Simulation summary

When an In atom (neighbours O at 2.07, 2.11, 2.22, 2.22, 2.26 and 2.30 Å; nearest metal Ga at 3.06 Å; 2.69 Å from the defect) at interstitial H (charge +1; as a hydroxyl; nearest metals In at 2.4 Å, In at 2.6 Å, In at 2.7 Å, Ga at 2.8 Å and Ga at 2.8 Å) in amorphous 4:1:1 indium-gallium-zinc oxide is calculated with LAK on r2SCAN geometries (remark: such values missed their lab check, which had only other elements; a learned potential made the glass; includes a lasting rearrangement of the glass), the QCC C_Q for In-115 is 139 MHz and the asymmetry η_Q of the quadrupole coupling tensor is 0.81. When the band of the antisymmetric Si-N stretch of NH bonded to two Si (mixed with the bend of CH bonded to two C and Ru; one mode per cell) at the reacting site after the step Ru(chd)(CO)3 → Ru(chd)(CO)2* + CO (chd = 1,3-cyclohexadiene) on (0001)-oriented β-Si3N4 with 6.0 NH2 and 6.0 NH surface species per nm² (slab model with a cell area of 1.5 nm²) is calculated with rev-vdW-DF2 (remark: such values missed their lab check in r2SCAN+rVV10; the product may have lower forms), the ω_harm is 900 cm^-1. When a Ga atom (bonded to 4 O; 3.94 Å from the defect) at an O vacancy (charge +2; the missing O was bonded to 2 In and 1 Zn; nearest metals In at 2.2 Å, In at 2.3 Å, Zn at 2.5 Å, Zn at 2.9 Å and Ga at 3.5 Å) in amorphous 2:1:2 indium-gallium-zinc oxide is calculated with r²SCAN (remark: not checked against measurements; a learned potential made the glass; without the cell's charged background, about 0.2 eV higher per unit of positive charge; with the core hole its sign may differ), the initial-state chemical shift of the Ga 1s binding energy from its mean in the defect-free film is 0.03 eV and the initial-state Ga 1s core-level binding energy shift relative to the same atom in the defect-free structure is 0.12 eV. We ran r2SCAN+rVV10 on the reaction P-O + CH3OH → P-OCH3 + H-O of one molecule with one P-O bond in Si32P4O74 supercell representing PSG with Si/P = 8 (site selected for a low-lying product state, P–O distance 1.59 Å, first shell of 4 O for the attacked P and 2 P for the leaving O, P–O–P = 132°) (remark: this method missed its lab check on reaction energies; the glass is a bond-switching model) and found that its change in Gibbs free energy on reaction at 1 bar per gaseous species and 25 °C is -0.31 eV, its change in Gibbs free energy on reaction at 1 bar per gaseous species and 400 °C is 0.40 eV and its change in Gibbs free energy on reaction at 1 bar per gaseous species and 900 °C is 1.31 eV. We ran PBE0-D3(BJ) on r2SCAN+rVV10 geometries on the reaction Si-C + HCl → Si-Cl + H-C of one molecule with one Si-C bond in hydrogenated amorphous silicon carbonitride (SiCN:H) with 21% H (modelled as Si46N32C26H28) (mean over 2 typical bonds) (remark: the same calculation in r2SCAN+rVV10 missed its lab check on reaction energies; the glass is a bond-switching model; this glass's gap and easiest reactions may be those of defects; many such bonds gave no path) and found that its reaction energy ΔE referenced to the isolated molecule and the bare glass, negative if favorable is -0.72 eV. We ran harmonic transition-state theory on RPBE//rev-vdW-DF2 on AlH(hfac)* → AlH* + hfac* on the Cu(111) surface (hfac: hexafluoroacetylacetonate) (remark: a much lower path may exist) and found that its log10 k_fwd (s⁻¹) at 200 °C is -23.1, its log10 k_fwd (s⁻¹) at 300 °C is -16.9, its log10 k_fwd (s⁻¹) at 400 °C is -12.4 and its common logarithm of the rate constant of the back reaction in s⁻¹ per site, at 300 °C and unit coverages is 1.4. We ran RPBE//r2SCAN+rVV10 on the reaction Mg(C5H5)2(g) + H* → MgC5H5* + C5H6(g) (exchange with a surface group; the molecule's C atom bonds to the surface group's H atom, and the rest of the molecule stays on the surface) at a surface N atom on H-precovered GaN(000-1) (three-quarters of the surface atoms H-terminated, A = 1.05 nm² per cell) (remark: not checked against measurements; a lower path may exist) and found that its activation barrier, largest rise from a minimum to a saddle is 1.42 eV. When an O atom (bonded to 1 Ga and 3 Zn; 3.98 Å from the defect) at interstitial H (charge +1; as a hydroxyl; nearest metals Zn at 2.4 Å, Ga at 2.4 Å, Zn at 2.6 Å, In at 2.7 Å and Ga at 3.3 Å) in amorphous 1:1:4 indium-gallium-zinc oxide is calculated with r²SCAN (remark: not checked against measurements; a learned potential made the glass; includes a lasting rearrangement of the glass; without the cell's charged background, about 0.2 eV higher per unit of positive charge; with the core hole its sign may differ), the initial-state chemical shift of the O 1s binding energy from its mean in the defect-free film is 0.62 eV and the initial-state O 1s core-level binding energy shift relative to the same atom in the defect-free structure is 0.30 eV.